First-principles data

| Crystal | Case | Theory | Remark | Result |
|---|---|---|---|---|
| Ge-O bond breaking by HF(aq) plus H3O⁺(aq) in GeO2 modeled as a GeCl2(OH)-OGeH3 cluster | 3 further explicit waters, etchant at 1 mol/L, its parts already together, associative path | ωB97M-V/C-PCM//B3LYP-D4 | this method missed its lab check | Gibbs energy of the reactant complex relative to the separated reactants (25 °C) 31.3 kJ/mol |
| one adsorbed aluminum atom at a step with a triangular microfacet (B type) on the (0001) surface of zinc | - | transition-state theory on PBEsol with r²SCAN+rVV10's prefactor | the same calculation in r2SCAN+rVV10 missed its lab check on barriers; the adatom is metastable, as it's lower once it enters or rearranges the surface; probably depends on the cell's size; the prefactor is assumed, and may be tenfold off; only a scale, as the barrier is under 3 kT | rate per path of hopping on the terrace (25 °C) 3.4e+12 s⁻¹; rate per path of hopping on the terrace (100 °C) 3.5e+12 s⁻¹; rate per path of hopping on the terrace (250 °C) 3.6e+12 s⁻¹; rate per path of hopping on the terrace (400 °C) 3.7e+12 s⁻¹ |